First-principles data

Crystal; Case; Functional; Remark; Mean O 1s ΔBE (initial state, same atoms, defective minus defect-free) [eV]
amorphous InGaZnO4 of low density (5.53 g/cm³); "11 O atoms (those within 4 Å of the defect) at an O vacancy (charge 0; the missing O was bonded to 2 Ga and 2 Zn; nearest metals Ga at 1.2 Å, Zn at 1.8 Å, Zn at 1.9 Å, Ga at 2.6 Å and Ga at 2.9 Å)"; r2SCAN meta-GGA; "not checked against measurements; a learned potential made the glass"; 0.16